| Compound | Symmetry | Method | Mean atomic volume [Å3/atom] |
|---|---|---|---|
| Mg2AgB3 | R-3m, no. 166 | DFT (r2SCAN) | 11.7 |
| chalcopyrite zinc silicon diarsenide | - | DFT (r2SCAN) | 21.5 |
| LiGaSi5As6 | P31m, no. 157 | DFT (r2SCAN) | 23.0 |
| CsRbZrTe3 | P2_1/c, no. 14 | DFT (r2SCAN) | 44.5 |
| Cs2SbBr6 | Fm-3m | r2SCAN+rVV10 | 34.8 |
| WB4 (tungsten tetraboride) | P6_3/mmc, no. 194 | DFT (r2SCAN) | 8.3 |
| KLi2BaBi2Te2 | P4mm, no. 99 | r2SCAN+rVV10 | 32.1 |
| Sr3V2WO9 | P4/mmm, no. 123 | DFT (r2SCAN) | 11.9 |